Simulation summary

Formula	Space group	System	Method	Remark	Result
IrP2	P21/c	(010) surface, 5.8 Å film	HISS	doubtful: it includes the strain energy of another functional's geometry	surface energy γ 1.94 J/m²
Ta₂GaC MAX phase	P6₃/mmc, #194	substitutional Sn impurity at the Ta site, on 1 of 16 sublattice sites	PET-OMat-S (machine-learned potential)	-	energy of substitution 4.27 eV
Lu2Ni2In	P4/mbm	Mg substituting for In, 1 in 6	HSE06	-	electronic DOS in a window of about ±0.4 eV centered on the Fermi energy 0.456 states/eV per atom
monoclinic PdAg₄Sn(010) slab	C2/m, #12	film thickness 4.3 Å	r2SCAN+SOC	doubtful: it includes the strain energy of another functional's geometry	surface energy γ 0.90 J/m²